Simulation summary

LaSn in I41/amd was studied in DFT (r2SCAN), where its magnetization M equals 0.00 μB per atom.

Ag$_{12}$BrF$_{71}$V$_{12}$ in Pm was studied in DFT (r2SCAN), where its magnetization M equals 0.00 μB per atom.

AuBa$_3$O$_4$ in Pmma was studied in DFT (r2SCAN), where its magnetization M equals 0.00 μB per atom.

Within DFT (r2SCAN), CsCl-type IrY (remark: the magnetic order is undecided) is found to have a magnetization M of 0.00 μB per atom.

Within DFT (r2SCAN), N$_3$Nb$_2$Ta in R32 is found to have a magnetization M of 0.00 μB per atom.

FeMn$_2$O$_5$ in Cmcm was studied in DFT (r2SCAN), where its magnetization M equals 0.25 μB per atom.

Within DFT (r2SCAN), O$_{10}$Rb$_2$Ti$_3$Y$_2$ in P2$_1$/c is found to have a magnetization M of 0.00 μB per atom.

Cu$_{21}$S$_{40}$Se$_4$W$_{11}$ in C2 was studied in DFT (r2SCAN) (remark: the magnetic order is undecided), where its magnetization M equals 0.01 μB per atom.

LaP2O2N3 in P21/c was studied in DFT (r2SCAN), where its magnetization M equals 0.00 μB per atom.

TiMoN2 in Pmm2 was studied in OFR2, where its magnetization M equals 0.00 μB per atom.

Pt3Cu4Zn in P63/mmc was studied in DFT (r2SCAN), where its magnetization M equals 0.00 μB per atom.

BiGaSn$_2$ in I$\bar{4}$2d was studied in DFT (r2SCAN), where its magnetization M equals 0.00 μB per atom.

CsMgSb in P4/nmm was studied in r2SCANh, where its magnetization M equals 0.00 μB per atom.

Within r2SCAN+rVV10, AlAsGe$_2$O$_8$ in Cmmm is found to have a magnetization M of 0.00 μB per atom.

CaI$_3$Mg$_2$Sb in P$\bar{3}$m1 was studied in DFT (r2SCAN), where its magnetization M equals 0.00 μB per atom.

Within r2SCAN+rVV10, CaCdSe$_2$ in I4$_1$/amd is found to have a magnetization M of 0.00 μB per atom.